| Crystal | Symmetry | System | Theory | Result | experiment |
|---|---|---|---|---|---|
| Cs2Li3GaO4 | Ibam, #72 | - | r2SCAN | r2SCAN-calculated ε_inf 3.22 | - |
| BaZnF4 | Cmc21, #36 | - | HSE06 | calculated direct band gap 7.14 eV | - |
| Hf2Ga | I4/mcm, #140 | (101) face | r2SCAN | electron work function 3.72 eV | - |
| Zn5In2Te8 | I-4m2, #119 | (100) face | r2SCAN+rVV10 | surface energy σ 0.40 J/m2 | - |
| La2Mo2O7 | Pnnm, #58 | - | r2SCAN+U | largest atom-resolved magnetic moment 0.85 μ_B; magnetization 0.00 T; energy change from FM to the most stable non-FM ordering -181 meV per magnetic atom | - |
| CuGa3As2Te2 | P-4m2, #115 | - | r2SCAN+rVV10 | rigidity modulus 36 GPa; modulus of elasticity 91 GPa | - |
| Fe3Ni13 | P-6m2, #187 | - | r2SCAN | rigidity modulus 102 GPa; modulus of elasticity 263 GPa | - |
| CaAg2Te2 | P-3m1 | - | r2SCAN | E_f -0.82 eV/atom | - |
| Na5AgO4 | C2/m, #12 | - | HSE06 | calculated direct band gap 2.84 eV | - |
| Sr3Al2O6 | P21/c | - | r2SCAN | net spin moment 0.00 μB per atom | - |
| In2GeTe | I-42d, #122 | - | HSE06 | mean atomic volume 32.8 A^3/atom | - |
| YMg3Pd | P21/m | - | r2SCAN | mean atomic volume 22.3 A^3/atom | - |
| Ba2InOsO6 | Fm-3m | - | HSE06 | E_f -2.02 eV/atom | - |
| antiperovskite Yb3SnO | Pm-3m, #221 | - | r2SCAN+rVV10 | E_f -1.84 eV/atom | - |
| AuPO4 | C2/c, #15 | - | r2SCAN | ρ_calc 5.70 g cm⁻³; energy relative to the most stable decomposition products -123 meV/atom; cohesion energy 4.46 eV/atom | - |
| Hf4TcZn3 | P4/mmm, #123 | - | r2SCAN | ρ_calc 11.90 g cm⁻³; energy relative to the most stable decomposition products -1 meV/atom; cohesion energy 4.91 eV/atom; total density of states (TDOS) at E_F 0.33 per eV per atom | - |
| rock-salt KI | - | (311) face | r2SCAN+rVV10 | surface energy σ 0.28 J/m2 | KI (Fm-3m): surface energy 0.139 J/m² ((001) face, extrapolated to 0 K, cleavage or contact angle) |
| NaMgSb | P4/nmm, #129 | - | r2SCAN | bulk modulus 29 GPa | - |
| NaCl-type MnN | - | (210) face | r2SCAN | surface energy σ 1.49 J/m2 | - |
| AgCdGaTe3 | Cm, #8 | - | G0W0 from r2SCAN (with r2SCAN's spin-orbit coupling added) | calculated smallest direct gap from G0W0 with spin-orbit coupling 0.72 eV; calculated direct QP gap minus fundamental QP gap (G_0W_0, SOC included) 0.00 eV | - |
| perovskite SrVO3 | - | - | r2SCAN+U | ρ_calc 5.45 g cm⁻³; energy relative to the most stable decomposition products 12 meV/atom; total density of states (TDOS) at E_F 0.27 per eV per atom | - |
| SrCa2O3 | P-3m1 | - | AFQMC on cohesion (against r2SCAN) | auxiliary-field quantum Monte Carlo correction to the cohesive energy -0.15 eV/atom | - |
| CsVO3 | Pbcm, #57 | - | HSE06 | E_f -2.43 eV/atom | - |
| BaInSb | P3m1 | - | r2SCAN+rVV10 | bulk modulus 34 GPa | - |